Calculated properties

SrV2O6 (space group C2/m), (110) surface, 6.7 Å film
functional: SCAN+rVV10
remark: doubtful: it includes the strain energy of another functional's geometry
specific surface energy: 0.5 J m-2

orthorhombic SiGe7 (space group Amm2)
functional: GGA-PBEsol
average volume per atom: 24 Å³/atom

tetragonal TaNbIn (space group I4mm)
functional: PET-OMAD-S (machine-learned potential)
average volume per atom: 19 Å³/atom

rhombohedral PtNiF2(11-20) surface (space group R-3m), 7.0 Å thick layer
functional: HSE
remark: doubtful
CBM depth below vacuum: 4.1 eV

orthorhombic CdHg3S4 (space group Amm2)
functional: r²SCAN
ΔE_mix vs. P42/mnm HgS and P42/mnm CdS: 3.161 meV atom⁻¹

monoclinic NiNb2S6 (space group C2/m), atomically thin sheet, number of layers: 2
functional: r²SCAN+rVV10
workfunction: 5.8 eV

tetragonal Al2GeS (space group I-42d)
functional: HSE
theoretical min. direct gap: 2.161 eV
hole effective mass (harmonic mean over directions): 0.535 m_e

orthorhombic Y2FeIrGa4 (space group Amm2)
functional: PET-OMat-S (machine-learned potential)
remark: not the ground state; without LO-TO splitting
top zone-centre optical mode: 223 cm^-1

cubic Ba2CaRuO6(110) surface (space group Fm-3m), 11.7 Å thick layer
functional: HSE
remark: not the ground state
largest atomic spin magnetic moment: 1.754 Bohr magnetons

rhombohedral Mg2RuGa3 (space group R-3m), neutral magnesium vacancy defect (Vac_Mg), simulation box of 24 atoms
functional: r²SCAN
near-Fermi-level density of states (DOS, window half-width ≈ 0.4 eV): 0.393 states/eV per atom

hexagonal Sr2CoCuP2 (space group P-6m2)
functional: MACE-MPA-0 (machine-learned potential)
second-order elastic constant C44: 31.85 GPa
ν (Hill average): 0.275
aggregate compressional wave velocity VP: 5.006 km/s
transverse elastic wave velocity in the polycrystal: 2.790 km/s
Debye temperature from elastic constants: 337.5 K

rhombohedral TaWCo9Cu (space group R3m), niobium dopant on a tantalum site (Nb_Ta), on 1 of 4 sublattice sites
functional: r²SCAN
ΔE_sub: 0.2 eV